Computed values

Crystal  Case  Theory  Remark  Result
GaAs (110) surface, bare before adsorption, with 1.5 × 10¹⁴ Cl atoms/cm² adsorbed  lateral cell area of 1.35 nm²  r2SCAN+rVV10  -  mean QTAIM (Bader) atomic charge of added Cl bonded to 1 Ga -0.62 e; d_Cl-Ga (avg.), added Cl bound to 1 Ga 2.178 Å
hydroxylated rutile SnO2(110), with 4.7 terminal OH and 4.7 bridging OH per nm², after adsorbing 4.7 HCl per nm²  lateral cell area of 1.29 nm²  r2SCAN+rVV10  sensitive to the slab's thickness  mean QTAIM (Bader) atomic charge of added Cl bonded to 1 Sn -0.62 e; d_Cl-Sn (avg.), added Cl bound to 1 Sn 2.411 Å